Simulation summary

Rb2Zn3S4 (space group Ibam) by hybrid DFT (HSE06) -> E_f -1.10 eV/atom
In2RhLi(111) surface (space group Fm-3m) by DFT-PBEsol -> surface formation energy 0.98 J m-2
Ni2ZrGe (space group P63/mmc), (10-12) surface by DFT (r2SCAN) -> DFT-r2SCAN H2O adsorption energy -1.13 eV, DFT-r2SCAN NH3 adsorption energy -1.30 eV, E_ads(H2O) − E_ads(NH3) (r2SCAN) 0.167 eV
Ta4BTe8 (space group Pbam) by r²SCAN+rVV10 -> ρλ 61.2 10⁻¹⁶ Ω m², ρλ along the best axis 26.6 10⁻¹⁶ Ω m², product of bulk resistivity and mean free path along the least favourable axis 216.3 10⁻¹⁶ Ω m², current spin polarization (I_maj − I_min)/(I_maj + I_min) 0.00 %
SnNiPt2 (space group I4/mmm) by DFT (r2SCAN) -> bulk modulus B0 205 GPa
Ga5CuTi4 (space group P4/m) by DFT (r2SCAN) -> DFT-r2SCAN CO adsorption energy -1.963 eV
In2HgSe3(001) surface (space group C2/m) by r²SCAN+rVV10 -> surface formation energy 0.10 J m-2
ScSmO3 (space group Pnma), neutral O vacancy (V_O) by DFT (r2SCAN) (remark: 4f moments left out) -> change in net spin moment caused by a single vacancy 0.00 μB
Ba6Mg7F26 (space group Immm) by r²SCAN+U, scaled to measurement -> photoluminescence (PL) emission energy of divalent manganese from r2SCAN with a Hubbard U correction 1.95 eV
ScB4 (space group P4/mbm) by r²SCAN+rVV10 -> E_f -0.53 eV/atom
Gd15AcBi16O48 (space group R3) by DFT (r2SCAN) (remark: the magnetic order is undecided) -> total magnetic moment per atom 0.09 μ_B/atom
Sc2Si3O9 (space group P63/mcm) by DFT (r2SCAN) -> high-frequency dielectric constant ε∞ (r2SCAN) 3.15